Computed values

PET-MAD-S 1.6 (machine-learned potential) gives Hf2Si [I4/mcm] a volume of 18.6 Å3/atom.
PET-OMat-S (machine-learned potential) gives HfNa₂Cs₂Te₄ [C222] (remark: without LO-TO splitting) a highest-frequency Γ mode without LO–TO splitting of 205 cm⁻¹.
PBEsol predicts that SnIn₂CaO₆ [R3] has a C13 of 97.61 GPa, a C33 of 200.4 GPa, a C44 of 60.05 GPa, a polycrystalline Poisson's ratio ν (Hill average) of 0.322, a polycrystalline longitudinal sound velocity of 6.097 km s⁻¹ and a shear sound speed (polycrystalline) of 3.127 km s⁻¹.
PET-OMat-S (machine-learned potential) predicts that Rb2KInBr4 [P2/m] has a volume of 40.5 Å3/atom.
r2SCAN predicts that GaLu₃C₂F₄ [Cm] (remark: doubtful: two programs disagree under PBEsol) has a volume of 14.6 Å3/atom.
WC gives InTi₂LaC [P4/mmm] (on the lattice of LaTi2AlC) a net magnetization of 0.07 μB per atom.
PBEsol+U gives AlMnAgTe₃ [Cm] (remark: not the ground state; doubtful) a hole effective mass m_h* harmonically averaged over directions of 0.207 mₑ.
r2SCAN predicts that Co₃V₂ [I4/mmm] (at 16 GPa) has a computed band gap of 0.00 eV.
HSE06 predicts that Cd2Be2S3Se [R3m] (-1% uniaxial strain along [1-100]) has a computed direct band gap of 2.594 eV.
PBEsol gives GaAgMg₂Te₄ [I4̄2m] (+4.5% uniaxial strain along [001], other dimensions held) a lowest zone-centre optic mode frequency (negative when imaginary) of 42.74 cm⁻¹.
PET-OMAD-S (machine-learned potential) gives SnPb₃MgSe₅ [R3m] (remark: without LO-TO splitting) a highest-frequency Γ mode without LO–TO splitting of 231 cm⁻¹.
SevenNet-0 (machine-learned potential) predicts that ordered Hf₀.₅Zr₀.₅N [I4₁/amd] has a volume of 12.0 Å3/atom.
PBEsol gives LiHfIrSi [F-43m] a C44 of 109.4 GPa, a polycrystalline Poisson's ratio ν (Hill average) of 0.298, a polycrystalline longitudinal sound velocity of 4.946 km s⁻¹, a shear sound speed (polycrystalline) of 2.653 km s⁻¹ and a θ_D from elastic constants of 362.5 K.
PBEsol gives AlIrMnTa [F4̄3m] (+1.5% uniaxial strain along [111], other dimensions held) a strain energy of 3.946 meV atom⁻¹ and a uniaxial stress (tension positive) of 6.107 GPa.
Stillinger-Weber (force field) gives ordered Cd₀.₄Hg₀.₆Se [R3m] a volume of 28.0 Å3/atom.
PBEsol+SOC gives MgZrAuZn [F-43m] a near-Fermi-level density of states (DOS, window half-width ≈ 0.2 eV) of 0.397 states/eV per atom and an average band velocity magnitude at E_F of 5.662 10⁵ m/s.